Calculated properties

Compound & Case & Functional & Remark & Zinc-67 quadrupolar coupling C_Q [MHz] \\
\hline
amorphous In-Zn mixed oxide with a molar In-to-Zn ratio of 1:1 & Zn atom (bonded to 4 O; to 5 O without the defect; 1.91 Å from the defect) at an O vacancy (charge 0; the missing O was bonded to 1 In and 3 Zn; nearest metals Zn at 1.4 Å, Zn at 1.8 Å, Zn at 1.9 Å, In at 2.3 Å and Zn at 3.0 Å) & LAK on r2SCAN geometries & such values missed their lab check; a learned potential made the glass & 6.6 \\